1. t-ZrO2 (space group P42/nmc) with 3.12% Ge on cation sites and 1.56% uncompensated V_O per O site, unstressed, disorder represented by a single Zr31GeO63 quasirandom cell: HSE06 on r2SCAN+rVV10 geometries (remark: not checked against measurements) calculated bandgap (counting any defect levels) 3.93 eV